[GGA-PBEsol] tetragonal cesium thallium selenide (CsTlSe) [P4/nmm, No. 129] (remark: without LO-TO splitting): highest phonon wavenumber at q = 0 (without LO–TO splitting) = 109 1/cm
[r²SCAN] CdHgZn2Te4 [Cm]: mean atomic volume = 31.8 Å3/atom